Calculated properties

[r2SCAN] LaPd4Te2 [P42/mnm]: G = 31 GPa, E-modulus = 85 GPa
[r2SCAN] ZnMoO2 [R-3m], (0001) surface: specific surface energy = 0.43 J/m^2
[an optimally tuned hybrid (PBE-based, with a spin-orbit correction)] La2SeS2 [P-3m1]: calculated energy difference ΔE_g between the smallest direct and fundamental band gaps using the optimally tuned (OT) hybrid = 0.19 eV
[Boltzmann equation in r2SCAN+U, with Sr's mass set to 40] SrV2O5 [Pmmn], temperature: 300, mass of: Sr, mass: 40.0 (remark: without scattering by spins): directionally averaged κ_L at room temperature from the r2SCAN+U phonon BTE with one element's mass altered = 8.26 W/(m K), phonon thermal conductivity κ_ph in the best heat-conducting direction at room temperature with the mass of one atomic species altered (Boltzmann transport, r2SCAN with a Hubbard U correction) = 11.84 W/(m K), smallest principal value of the lattice thermal conductivity tensor at room temperature from the Boltzmann transport equation with r²SCAN+U and a modified mass for one element = 4.66 W/(m K), lattice thermal conductivity anisotropy ratio κ_max/κ_min at room temperature (BTE, r2SCAN+U, one element's mass changed) = 2.54, directionally averaged lattice thermal conductivity of the isotopically pure crystal at room temperature from the Boltzmann transport equation using r²SCAN+U, with an altered atomic mass for one element = 8.29 W/(m K), a-axis phonon thermal conductivity κ_ph at room temperature (Boltzmann transport, r2SCAN with Hubbard U, one element's mass artificially changed) = 11.84 W/(m K)